crystal & space group & method & result \\
\hline
Ag$_{2}$FePd$_{3}$ & No. 123 & BLYP & density of states N(E) averaged over approximately E$_{F}$ ± 0.2 eV 0.711 states/eV per atom; spin polarisation of the electronic states near the Fermi level -57.28 %; max. atomic spin moment m$_{s}$ 3.166 μB \\
Ga$_{2}$N & No. 166 & r2SCAN-L & density of states N(E) averaged over approximately E$_{F}$ ± 0.2 eV 0.187 states/eV per atom \\